formula, system, method, remark, result
amorphous Al2O3 with 7.2 F per nm², "reaction F* + MoOCl4 → Cl* + MoOFCl3, 1.11 nm² cell", HSE06-D3(BJ)//r²SCAN+rVV10, not checked against measurements; one patch of a glass that a learned potential made; the slab has a lower form, energy change of reaction from isolated reactants to adsorbed products -0.51 eV; ΔEr for non-interacting reactants going to non-interacting products 0.09 eV; E_des of the gaseous product 0.60 eV
a-InZnO (In:Zn = 1:3), "In atom (bonded to 5 O; 3.86 Å from the defect) at an O vacancy holding one H (charge -1; as H on metal; the missing O was bonded to 1 In and 3 Zn; nearest metals Zn at 1.5 Å, Zn at 1.8 Å, In at 2.0 Å, Zn at 2.5 Å and Zn at 3.1 Å)", HSE06 on r²SCAN geometries, "such values missed their lab check, which had only other elements; a learned potential made the glass; it may ionize in a larger cell; metals trap two of the electrons, and in HSE06 such forms are almost never as stable as charge +1", ¹¹⁵In quadrupolar coupling constant C_Q 251 MHz
low-density non-crystalline InGaZnO₄ (mass density 5.53 g/cm³), "In atom (bonded to 5 O at 2.04 to 2.28 Å), quenched structure 8, no defects", HSE06 on r²SCAN geometries, "such values missed their lab check, which had only other elements; a learned potential made the glass", ¹¹⁵In quadrupolar coupling constant C_Q 326 MHz
"methylated a-SiO₂ slab modeling SiOCH, bearing 2.8 Si-CH₃ groups and 1.4 OH groups per nm²", "tris(dimethylamino)(methyl)silane adsorbed, cell footprint 1.45 nm², gas pressure set to 10 Pa", transition-state theory on ωB97M-V//r²SCAN+rVV10, not checked against measurements; one patch of a glass that a learned potential made; the slab may have a lower form, "common logarithm of the fraction of sites occupied by the intact molecule at equilibrium at 250 °C, disregarding reactions -6.6"